HLE16 predicts that Mg₂Pb₃S₃Se₂ (No. 44) (at 4 GPa) has a computed VBM–CBM gap of 1.40 eV.
PBEsol gives InAl₄P₄N (No. 44) a computed VBM–CBM gap of 1.02 eV.
r2SCANh gives In₂Al₄As₃Sb₃ (No. 156) a computed VBM–CBM gap of 0.64 eV.
r2SCAN+D3(BJ) gives C10H4N2S2 (P-1) (-0.5% biaxial strain in the (010) plane) a computed VBM–CBM gap of 1.83 eV.